free-standing monolayer 2H-MoTe2 with O replacing Te next to a vacancy of Te in the opposite Te plane was studied in HSE (remark: such values missed their lab check), where its transition level above valence band (0/-1) equals 1.18 eV, its transition level below conduction band (0/-1) equals 0.39 eV and its transition level relative to the vacuum level (0/-1) equals -4.03 eV.

Manganese on the gallium site (Mn_Ga) in InGaZnO4 (IGZO) (space group P2/m) (cation-ordered structure, total magnetic moment 4 μB for q = 0 and 5 μB for q = -1) was studied in DD-r2SCAN, where its transition level above valence band (0/-1) equals 3.24 eV and its transition level below conduction band (0/-1) equals 0.84 eV.